MACE-MPA-0+D3(BJ) (machine-learned potential) gives orthorhombic InGaAlP3 (space group #20) an enthalpy of formation of -0.37 eV/atom.
LDA predicts that tetragonal Hf2ZrNb2N5 (space group #107) (remark: doubtful: it includes the strain energy of another functional's geometry) has an enthalpy of formation of -1.87 eV/atom.
LDA gives rhombohedral Al2TeSe (space group #160) an enthalpy of formation of -0.47 eV/atom.
PBE+D3 predicts that Mg2GeSiO6 (space group Cc) (remark: doubtful: it includes the strain energy of another functional's geometry) has an enthalpy of formation of -2.48 eV/atom.
LDA gives beta-Cu2HgI4 (space group I-42m) an enthalpy of formation of -0.50 eV/atom.
MACE-MPA-0 (machine-learned potential) predicts that orthorhombic TiNbSi4 (space group #22) has an enthalpy of formation of -0.56 eV/atom.
Measurements on BiSe (P-3m1) find a formation enthalpy of -46.1 kJ/mol, or -0.2389 eV/atom (298.15 K). MACE-MPA-0 (machine-learned potential) gives nevskite (bismuth monoselenide) (remark: doubtful: it includes the strain energy of another functional's geometry) an enthalpy of formation of -0.33 eV/atom.
PBE predicts that rhombohedral Sn2Pb5Si (space group #160) has an enthalpy of formation of 0.27 eV/atom.
PBEsol predicts that tetragonal HfSnO4 (space group #115) has an enthalpy of formation of -2.57 eV/atom.
PBE predicts that BaCo2Sb2 (space group P4/nmm) has an enthalpy of formation of -0.32 eV/atom.
PBEsol gives rhombohedral Hf2PtNiSn2 (space group #160) an enthalpy of formation of -0.84 eV/atom.
PBE+U gives orthorhombic CaFe2Sb3O8 (space group #40) an enthalpy of formation of -1.92 eV/atom.